Simulation summary

[r2SCAN+rVV10] tBuCOOH adsorbed on amorphous SiO2 with 2.1 OSiMe3 and 2.1 OH per nm², coverage 0.69 × 10¹⁴ cm⁻², molecular state (remark: distant slab atoms move, so it may depend on the cell's size; one small patch, and a learned potential made the glass; the surface is metastable, as it has a lower form; at best metastable, as a reacted form is lower in r2SCAN+rVV10): shortest hydrogen bond (O-H···O, from the surface's H to the acceptor) = 1.62 Å, largest change in C-O bond length on adsorption = -0.040 Å, largest change in O-H bond length on adsorption = 0.033 Å